Relaxed structures from a DFT study of the Ga vacancy at the Ga core of the perfect 60° dislocation in GaAs (F-43m)

They can include metastable forms and reference structures, such as a clean host or a free molecule. Learned potentials proposed many of the starting structures, and made any amorphous part.

The defect in the dipole's cell (As288Ga287, charge -3), relaxed in r2SCAN:
575
Lattice="18.9511 -19.7375 -0.8986 22.6495 19.7375 0.508 0 0 16.0337" pbc="T T T"
As 24.903 -0.401 -0.189
Ga 27.186 0.468 -0.074
As 23.025 -3.698 0.006
Ga 18.337 -2.88 -0.001
Ga 25.334 -2.845 0.023
Ga 23.184 -6.16 0.136
As 16.099 -3.753 0.085
As 20.636 -16.862 0.203
Ga 23.017 -16.028 0.201
As 23.185 -13.562 0.229
Ga 25.551 -12.767 0.249
As 25.603 -10.278 0.224
Ga 20.926 -9.448 0.216
As 20.875 -6.988 0.157
As 27.951 -6.923 0.202
Ga 16.263 -6.193 0.219
As 30.295 -3.444 0.209
Ga 16.113 -16.033 0.263
As 16.27 -13.578 0.318
Ga 18.575 -12.738 0.258
As 18.62 -10.283 0.259
Ga 27.949 -9.436 0.269
Ga 30.286 -5.981 0.28
Ga 14.056 -9.483 0.379
As 14.005 -7.06 0.385
Ga 11.639 -3.017 0.416
As 11.133 -0.643 0.385
As 11.773 -10.298 0.504
Ga 32.798 -2.792 0.505
Ga 9.467 -6.368 0.619
As 7.155 -7.049 0.725
As 9.464 -3.986 0.745
As 40.413 -0.438 0.661
As 33.446 -0.343 0.677
Ga 35.893 0.454 0.687
As 36.447 2.877 0.829
Ga 5.157 -2.857 0.878
Ga 31.999 3.935 0.923
Ga 34.417 7.029 0.946
Ga 1.183 0.441 1.046
As 32.109 6.334 1.046
As 5.697 -0.443 1.07
Ga 8.122 0.333 1.069
As 8.816 2.74 1.134
As 29.932 2.775 1.06
Ga 27.568 7.072 1.248
Ga 29.806 10.279 1.162
Ga 11.36 3.447 1.283
As 11.316 5.998 1.254
Ga 13.651 6.922 1.339
As 13.655 9.442 1.28
As 27.517 9.494 1.264
Ga 25.323 13.586 1.343
Ga 25.479 3.725 1.403
As 18.409 6.145 1.417
As 25.319 6.179 1.35
Ga 20.716 6.975 1.409
As 20.668 9.438 1.381
Ga 15.998 10.269 1.355
Ga 22.972 10.276 1.354
As 23.021 12.734 1.383
As 16.056 12.756 1.357
Ga 18.413 13.555 1.402
As 25.492 16.038 1.421
As 16.262 2.831 1.479
As 23.231 2.855 1.513
Ga 18.566 3.679 1.505
As 18.607 16.02 1.462
Ga 20.978 16.861 1.471
As 14.449 -0.543 1.555
Ga 16.682 0.384 1.678
Ga 23.648 0.409 1.749
As 21.381 -0.439 1.759
As 28.703 -0.149 1.85
As 19.521 -3.715 2.023
Ga 21.801 -2.88 1.983
As 26.613 -3.641 2.053
Ga 14.929 -2.928 2.073
Ga 28.902 -2.597 2.111
Ga 19.528 -16.024 2.215
Ga 22.035 -12.734 2.234
As 22.089 -10.269 2.221
Ga 24.42 -9.449 2.218
As 17.417 -7.012 2.223
As 24.389 -6.975 2.154
Ga 19.698 -6.168 2.154
Ga 26.715 -6.114 2.179
As 17.19 -16.883 2.252
As 19.704 -13.565 2.255
Ga 15.174 -12.726 2.336
As 29.116 -10.321 2.291
Ga 17.478 -9.457 2.269
As 31.466 -6.891 2.312
As 15.192 -10.292 2.368
Ga 12.862 -6.267 2.408
As 12.745 -3.854 2.397
Ga 10.626 -9.53 2.532
Ga 33.84 -6.126 2.456
As 33.996 -3.641 2.504
As 10.606 -7.129 2.594
Ga 36.425 -2.87 2.572
As 36.95 -0.434 2.678
Ga 39.335 0.42 2.673
Ga 32.945 0.81 2.731
Ga 6.066 -6.207 2.753
Ga 8.453 -3.093 2.793
Ga 35.443 3.803 2.849
As 6.15 -3.776 2.856
As 33.108 3.18 2.945
As 35.528 6.224 2.934
As 2.259 -0.417 3.042
Ga 28.832 3.764 3.007
As 9.04 -0.728 3.096
Ga 4.637 0.436 3.073
As 5.197 2.86 3.1
Ga 7.647 3.617 3.136
Ga 30.968 7.093 3.069
As 30.955 9.5 3.14
As 7.757 6.108 3.158
As 28.726 6.211 3.193
Ga 10.139 6.891 3.238
As 12.678 2.703 3.322
As 24.112 9.45 3.349
Ga 12.485 10.323 3.264
Ga 26.391 10.304 3.28
As 26.419 12.741 3.331
Ga 13.149 0.237 3.441
As 26.626 2.881 3.399
Ga 14.994 3.632 3.442
As 14.88 6.117 3.366
As 21.888 6.153 3.417
Ga 17.208 6.96 3.408
Ga 24.169 6.996 3.356
As 17.178 9.438 3.368
Ga 19.505 10.258 3.386
As 19.565 12.725 3.401
Ga 21.892 13.561 3.397
Ga 24.419 16.888 3.442
As 19.779 2.853 3.532
Ga 22.057 3.694 3.496
As 22.085 16.02 3.462
Ga 27.147 0.442 3.605
As 17.907 -0.446 3.728
Ga 20.172 0.406 3.721
As 24.88 -0.424 3.778
As 23.016 -3.707 4.016
Ga 18.337 -2.88 4.006
Ga 25.324 -2.863 4.007
Ga 23.181 -6.167 4.142
As 16.098 -3.753 4.094
As 20.636 -16.862 4.21
Ga 23.017 -16.027 4.209
As 23.185 -13.561 4.237
As 25.603 -10.278 4.231
Ga 20.924 -9.451 4.224
As 20.872 -6.992 4.165
As 27.952 -6.922 4.206
Ga 16.263 -6.192 4.228
As 30.304 -3.443 4.168
Ga 16.108 -16.032 4.266
As 16.268 -13.578 4.327
Ga 25.551 -12.766 4.257
Ga 18.573 -12.74 4.266
As 18.618 -10.284 4.268
Ga 27.95 -9.435 4.276
Ga 30.29 -5.978 4.285
Ga 14.06 -9.48 4.389
As 14.006 -7.058 4.394
Ga 11.638 -3.019 4.423
As 11.132 -0.645 4.394
As 11.776 -10.289 4.515
Ga 32.802 -2.779 4.493
Ga 9.466 -6.373 4.626
As 7.154 -7.056 4.731
As 40.414 -0.438 4.666
Ga 35.901 0.453 4.7
As 9.463 -3.99 4.753
As 33.45 -0.335 4.76
As 36.441 2.876 4.832
Ga 5.157 -2.857 4.886
Ga 32.092 3.964 5.049
Ga 34.429 7.041 4.966
As 5.696 -0.443 5.079
Ga 8.121 0.333 5.077
Ga 1.183 0.441 5.051
As 8.816 2.74 5.143
As 29.873 3.091 5.124
As 32.118 6.357 5.057
Ga 27.58 7.03 5.208
Ga 29.806 10.271 5.164
Ga 11.36 3.447 5.291
As 11.316 5.998 5.263
Ga 13.651 6.922 5.348
As 13.655 9.442 5.288
As 27.524 9.463 5.252
Ga 25.479 3.72 5.387
As 18.409 6.145 5.425
As 25.322 6.171 5.352
Ga 20.716 6.974 5.416
As 20.668 9.438 5.389
Ga 15.997 10.269 5.363
Ga 22.971 10.275 5.361
As 23.02 12.733 5.391
As 16.055 12.757 5.365
Ga 18.412 13.554 5.408
Ga 25.322 13.587 5.351
As 25.491 16.039 5.43
As 16.263 2.831 5.487
As 23.232 2.855 5.512
Ga 18.567 3.679 5.512
As 18.608 16.019 5.466
Ga 20.979 16.861 5.477
As 14.449 -0.542 5.564
Ga 16.682 0.385 5.687
Ga 23.655 0.414 5.731
As 21.386 -0.439 5.76
As 28.268 -0.371 5.783
As 19.52 -3.715 6.032
Ga 21.799 -2.881 5.99
As 26.608 -3.656 6.057
Ga 14.93 -2.927 6.082
Ga 28.958 -2.76 6.133
Ga 30.246 0.901 6.078
Ga 19.526 -16.024 6.221
Ga 22.035 -12.735 6.242
As 22.089 -10.27 6.229
Ga 24.421 -9.452 6.226
As 17.417 -7.012 6.231
As 24.387 -6.978 6.162
Ga 19.697 -6.169 6.162
Ga 26.716 -6.13 6.187
As 17.188 -16.882 6.255
As 19.704 -13.565 6.262
Ga 15.173 -12.727 6.348
As 29.116 -10.32 6.299
Ga 17.478 -9.457 6.278
As 31.468 -6.889 6.318
As 15.193 -10.293 6.378
Ga 12.864 -6.264 6.417
As 12.746 -3.852 6.406
Ga 10.63 -9.522 6.544
Ga 33.841 -6.119 6.464
As 33.994 -3.634 6.505
As 10.607 -7.123 6.603
Ga 36.425 -2.871 6.575
As 36.961 -0.438 6.684
Ga 39.339 0.421 6.678
Ga 6.066 -6.21 6.759
Ga 8.452 -3.094 6.8
Ga 32.53 0.743 6.824
As 6.149 -3.778 6.864
Ga 35.456 3.792 6.868
As 35.532 6.215 6.946
As 2.257 -0.416 7.05
As 33.169 3.088 6.995
As 9.04 -0.728 7.103
Ga 4.635 0.436 7.081
As 5.196 2.861 7.108
Ga 7.646 3.617 7.144
Ga 30.986 7.111 7.091
As 30.958 9.515 7.149
Ga 28.761 3.892 7.155
As 7.757 6.109 7.167
As 28.712 6.303 7.224
Ga 10.139 6.891 7.246
As 12.679 2.703 7.331
Ga 12.485 10.323 7.273
Ga 26.396 10.289 7.273
As 26.421 12.73 7.332
As 26.599 2.901 7.424
As 14.881 6.117 7.375
As 21.89 6.152 7.423
Ga 17.209 6.96 7.416
Ga 24.172 6.994 7.362
As 17.178 9.438 7.376
As 24.113 9.447 7.354
Ga 19.505 10.259 7.394
As 19.564 12.726 7.409
Ga 21.891 13.561 7.405
Ga 24.418 16.889 7.449
Ga 13.151 0.237 7.451
As 19.781 2.853 7.539
Ga 14.996 3.633 7.451
Ga 22.06 3.693 7.503
As 22.085 16.021 7.47
As 17.911 -0.445 7.736
Ga 20.177 0.406 7.726
Ga 27.059 0.484 7.742
As 24.83 -0.435 7.795
As 23.018 -3.709 8.023
Ga 18.338 -2.879 8.016
Ga 25.329 -2.873 8.021
As 16.099 -3.752 8.103
As 20.636 -16.863 8.217
Ga 23.016 -16.028 8.217
As 23.185 -13.562 8.245
As 25.603 -10.278 8.24
Ga 20.925 -9.451 8.232
As 20.872 -6.992 8.174
As 27.954 -6.924 8.217
Ga 16.264 -6.191 8.236
Ga 23.182 -6.17 8.151
As 30.334 -3.443 8.202
Ga 16.118 -16.033 8.278
As 16.272 -13.578 8.336
Ga 25.551 -12.767 8.265
Ga 18.575 -12.739 8.275
As 18.619 -10.284 8.276
Ga 27.951 -9.438 8.286
Ga 30.296 -5.988 8.298
Ga 14.062 -9.479 8.398
As 14.007 -7.056 8.403
Ga 11.639 -3.017 8.432
As 11.132 -0.644 8.402
As 11.779 -10.288 8.524
Ga 32.854 -2.747 8.518
Ga 9.467 -6.369 8.635
As 7.155 -7.05 8.74
As 40.414 -0.437 8.674
As 33.512 -0.325 8.748
Ga 35.906 0.445 8.701
As 9.464 -3.987 8.761
As 36.462 2.869 8.846
Ga 5.155 -2.857 8.893
Ga 32.123 3.97 9.027
Ga 34.434 7.043 8.974
As 5.693 -0.443 9.087
Ga 8.119 0.333 9.085
Ga 1.182 0.441 9.06
As 32.122 6.361 9.074
As 8.815 2.74 9.152
As 29.889 3.114 9.162
Ga 27.561 7.07 9.249
Ga 29.807 10.278 9.178
Ga 11.36 3.448 9.299
As 11.315 5.999 9.271
As 13.655 9.442 9.297
As 27.517 9.492 9.27
Ga 25.461 3.728 9.43
As 18.411 6.146 9.433
As 25.316 6.178 9.368
Ga 13.651 6.923 9.356
Ga 20.718 6.974 9.425
As 20.669 9.438 9.397
Ga 15.997 10.271 9.371
Ga 22.973 10.274 9.368
As 23.02 12.733 9.398
As 16.056 12.759 9.372
Ga 18.413 13.556 9.417
Ga 25.323 13.584 9.353
As 25.49 16.037 9.436
As 16.266 2.832 9.496
As 23.222 2.854 9.53
Ga 18.571 3.679 9.522
As 18.607 16.021 9.473
Ga 20.977 16.863 9.484
As 14.454 -0.54 9.572
Ga 16.688 0.386 9.697
As 21.375 -0.442 9.776
As 28.272 -0.355 9.816
Ga 23.636 0.414 9.764
As 19.522 -3.715 10.04
Ga 21.802 -2.883 10.001
As 26.606 -3.655 10.072
Ga 14.932 -2.925 10.091
Ga 28.952 -2.762 10.143
Ga 30.272 0.898 10.06
Ga 19.531 -16.024 10.231
As 22.09 -10.269 10.238
Ga 24.422 -9.451 10.235
As 17.418 -7.012 10.24
As 24.388 -6.977 10.172
Ga 19.698 -6.169 10.171
Ga 26.718 -6.132 10.198
As 17.198 -16.884 10.266
As 19.706 -13.565 10.271
Ga 22.036 -12.734 10.251
As 29.117 -10.32 10.309
Ga 17.479 -9.457 10.286
As 31.473 -6.891 10.331
Ga 15.174 -12.728 10.355
As 15.195 -10.293 10.386
Ga 12.865 -6.261 10.426
As 12.747 -3.849 10.415
Ga 33.847 -6.121 10.475
As 34.012 -3.641 10.523
Ga 10.632 -9.519 10.552
As 10.608 -7.121 10.612
Ga 36.437 -2.866 10.589
As 36.969 -0.434 10.691
Ga 39.341 0.419 10.69
Ga 6.066 -6.205 10.769
Ga 8.452 -3.091 10.809
Ga 32.565 0.724 10.787
As 6.149 -3.774 10.872
Ga 35.454 3.787 10.87
As 33.166 3.083 10.99
As 35.534 6.212 10.954
As 9.04 -0.726 11.112
As 2.254 -0.417 11.06
Ga 4.633 0.436 11.091
As 5.194 2.86 11.117
Ga 30.987 7.116 11.106
Ga 7.645 3.617 11.153
Ga 28.764 3.901 11.198
As 7.757 6.108 11.175
As 28.71 6.314 11.239
As 30.959 9.519 11.16
As 12.678 2.705 11.339
Ga 10.139 6.89 11.255
Ga 12.486 10.321 11.283
Ga 26.388 10.308 11.291
As 26.418 12.744 11.342
As 26.602 2.908 11.448
As 14.881 6.118 11.383
As 21.888 6.152 11.435
Ga 17.209 6.962 11.424
Ga 24.168 6.995 11.381
As 17.179 9.44 11.384
As 24.111 9.449 11.365
Ga 19.506 10.26 11.402
As 19.564 12.728 11.418
Ga 21.891 13.563 11.413
Ga 13.151 0.239 11.457
Ga 14.997 3.633 11.459
Ga 22.062 3.693 11.527
As 22.082 16.023 11.479
Ga 24.416 16.887 11.457
As 19.783 2.853 11.553
As 17.914 -0.444 11.749
Ga 20.181 0.407 11.748
As 24.838 -0.43 11.814
Ga 27.067 0.495 11.793
As 23.02 -3.706 12.034
Ga 18.34 -2.878 12.025
Ga 25.331 -2.868 12.042
As 16.101 -3.75 12.111
As 20.636 -16.863 12.228
Ga 23.016 -16.028 12.227
As 25.604 -10.277 12.25
Ga 20.926 -9.45 12.241
As 20.873 -6.99 12.183
As 27.955 -6.921 12.228
Ga 16.265 -6.19 12.245
Ga 23.183 -6.167 12.161
As 30.335 -3.438 12.208
Ga 16.119 -16.035 12.282
As 16.273 -13.579 12.344
As 23.185 -13.561 12.254
Ga 25.551 -12.767 12.274
Ga 18.576 -12.739 12.283
As 18.62 -10.283 12.285
Ga 27.951 -9.436 12.295
Ga 30.297 -5.984 12.306
Ga 14.063 -9.477 12.405
As 14.009 -7.055 12.411
Ga 11.639 -3.015 12.441
As 11.133 -0.642 12.409
As 11.78 -10.286 12.532
Ga 32.856 -2.744 12.521
Ga 9.467 -6.367 12.644
As 7.154 -7.046 12.748
As 40.41 -0.437 12.689
As 33.503 -0.321 12.749
Ga 35.897 0.442 12.702
As 9.464 -3.985 12.769
As 36.465 2.866 12.849
Ga 5.155 -2.857 12.903
Ga 32.119 3.962 13.023
Ga 34.431 7.044 12.979
As 5.695 -0.443 13.095
Ga 8.121 0.333 13.094
Ga 1.18 0.44 13.073
As 32.123 6.358 13.084
As 8.816 2.74 13.159
As 29.875 3.157 13.206
Ga 29.806 10.283 13.186
Ga 11.36 3.448 13.308
As 11.316 5.998 13.279
Ga 27.555 7.079 13.262
As 13.656 9.442 13.306
As 27.515 9.501 13.278
As 18.41 6.146 13.442
As 25.316 6.176 13.381
Ga 13.651 6.922 13.365
Ga 20.717 6.975 13.436
As 20.668 9.439 13.406
Ga 15.999 10.27 13.381
Ga 22.972 10.277 13.378
As 23.02 12.735 13.407
As 16.058 12.758 13.384
Ga 18.414 13.557 13.428
Ga 25.322 13.587 13.367
As 25.49 16.039 13.446
As 16.263 2.832 13.505
As 23.237 2.857 13.546
Ga 18.567 3.679 13.532
Ga 25.485 3.724 13.476
As 18.607 16.023 13.49
Ga 20.977 16.863 13.497
As 14.45 -0.54 13.58
Ga 16.684 0.386 13.705
As 21.397 -0.434 13.793
Ga 23.67 0.419 13.801
As 28.264 -0.34 13.867
As 19.524 -3.712 14.049
Ga 21.804 -2.877 14.013
As 26.612 -3.645 14.088
Ga 14.931 -2.925 14.098
Ga 19.527 -16.024 14.242
As 22.09 -10.268 14.247
Ga 24.423 -9.449 14.244
As 17.419 -7.01 14.248
As 24.39 -6.974 14.181
Ga 19.699 -6.166 14.18
Ga 26.718 -6.122 14.207
Ga 28.962 -2.742 14.153
Ga 30.228 0.958 14.155
As 17.19 -16.883 14.278
As 19.705 -13.564 14.28
Ga 22.036 -12.734 14.26
As 29.117 -10.32 14.317
Ga 17.48 -9.455 14.295
As 31.469 -6.889 14.34
Ga 15.175 -12.725 14.362
As 15.195 -10.291 14.394
Ga 12.866 -6.26 14.433
As 12.747 -3.849 14.423
Ga 33.842 -6.121 14.483
As 33.996 -3.636 14.537
Ga 10.633 -9.516 14.559
As 10.61 -7.118 14.62
Ga 36.423 -2.867 14.604
As 36.948 -0.432 14.706
Ga 39.332 0.421 14.705
Ga 6.066 -6.206 14.779
Ga 8.453 -3.092 14.818
Ga 32.539 0.757 14.76
As 6.15 -3.775 14.881
Ga 35.463 3.795 14.867
As 33.184 3.093 14.986
As 35.537 6.216 14.958
As 9.041 -0.727 15.121
As 2.257 -0.417 15.069
Ga 4.636 0.436 15.099
As 5.196 2.86 15.126
Ga 30.979 7.126 15.111
Ga 7.646 3.617 15.162
As 7.757 6.108 15.184
As 28.703 6.34 15.248
As 30.962 9.528 15.166
As 12.678 2.704 15.347
Ga 28.825 3.937 15.312
Ga 10.139 6.891 15.263
Ga 12.485 10.323 15.29
Ga 26.391 10.301 15.306
As 14.881 6.117 15.392
As 21.889 6.153 15.443
Ga 17.208 6.96 15.433
Ga 24.169 7.001 15.39
As 17.179 9.438 15.393
As 24.11 9.453 15.374
Ga 19.506 10.259 15.412
As 19.565 12.726 15.427
As 26.419 12.74 15.354
Ga 21.892 13.562 15.423
Ga 13.15 0.238 15.465
As 26.653 2.894 15.463
Ga 14.995 3.633 15.468
Ga 22.059 3.692 15.533
As 22.085 16.021 15.489
Ga 24.418 16.888 15.468
As 19.779 2.854 15.558
As 17.908 -0.446 15.754
Ga 20.174 0.407 15.751
